Computed values

## Si dangling bond (two Si and one O back bonds) near the interface of HfO2 on Si(001) with a SiO2 interlayer, 0.6 Å into the Si from interface 1, the upper (001) face of Si against SiO2, total charge 0, reaction: Si-Cl + H2O → Si-OH + HCl
HSE06 results
remark: one path at one site in one model; the bonds that change differ from those named; not checked against measurements
energy of the initial state relative to the neutral passivated site alone and H2O in the gas: 1.90 eV
energy of the transition state relative to the neutral passivated site alone and H2O in the gas: 2.37 eV
energy of the final state relative to the neutral passivated site alone and H2O in the gas: -0.77 eV

## a Si dangling bond (backed by three Si) near the interface of Al2O3 on Si(001), 0.9 Å into the Si from interface 1, the upper (001) face of Si against Al2O3, total charge 0, reaction: Si-H + H2O → Si-OH + H2
HSE06 results
remark: one path at one site in one model; an end point may not be fully relaxed; not checked against measurements
energy of the initial state relative to the neutral passivated site alone and H2O in the gas: 0.30 eV

## near-interface trivalent silicon (two N back bonds, one O back bond), Si4O5N2 on Si(001), 4.1 Å into the amorphous Si4O5N2 from interface 1, total charge 0, reaction: Si-H + H2O → Si-OH + H2
HSE06 results
remark: one path at one site in one model; an end point may not be fully relaxed; not checked against measurements
energy of the initial state relative to the neutral passivated site alone and H2O in the gas: -0.05 eV
energy of the transition state relative to the neutral passivated site alone and H2O in the gas: 0.02 eV
energy of the final state relative to the neutral passivated site alone and H2O in the gas: -1.94 eV

## a Si dangling bond (backed by two C and one N) near the interface of nitrided SiO2 on 4H-SiC(11-20), 0.6 Å into the 4H-SiC from interface 1, total charge 0, reaction: Si-H + H2O → Si-OH + H2
r²SCAN+rVV10 results
remark: one path at one site in one model; not checked against measurements
energy of the initial state relative to the neutral passivated site alone and H2O in the gas: 0.11 eV
energy of the transition state relative to the neutral passivated site alone and H2O in the gas: 1.16 eV
energy of the final state relative to the neutral passivated site alone and H2O in the gas: -0.33 eV

## Si dangling bond with three Si back-bonds near the SiO2/Si0.75Ge0.25(001) interface, the Si0.75Ge0.25 strained to Si, 0.8 Å into the Si0.75Ge0.25 from interface 2, total charge 0, reaction: Si-H + H2O → Si-OH + H2
HISS results
remark: one path at one site in one model; not checked against measurements
energy of the initial state relative to the neutral passivated site alone and H2O in the gas: 0.38 eV
energy of the transition state relative to the neutral passivated site alone and H2O in the gas: 1.83 eV
energy of the final state relative to the neutral passivated site alone and H2O in the gas: 0.26 eV

## a Si dangling bond (backed by two Ge and one O) near the interface of HfO2/SiO2 on Si0.75Ge0.25(001) strained to Si, 0.4 Å into the Si0.75Ge0.25 from interface 4, the lower (001) face of Si0.75Ge0.25 against SiO2, total charge 0, reaction: Si-F + H2O → Si-OH + HF
r²SCAN+rVV10 results
remark: one path at one site in one model; not checked against measurements
energy of the initial state relative to the neutral passivated site alone and H2O in the gas: -1.73 eV
energy of the transition state relative to the neutral passivated site alone and H2O in the gas: 0.78 eV
energy of the final state relative to the neutral passivated site alone and H2O in the gas: 0.36 eV

## near-interface Si dangling bond backed by three Si, Si2N2O on Si(001), 1.0 Å into the Si from interface 2, total charge 0, reaction: Si-H + H2O → Si-OH + H2
HSE06 results
remark: one path at one site in one model; not checked against measurements
energy of the initial state relative to the neutral passivated site alone and H2O in the gas: 0.56 eV
energy of the transition state relative to the neutral passivated site alone and H2O in the gas: 1.79 eV
energy of the final state relative to the neutral passivated site alone and H2O in the gas: 0.60 eV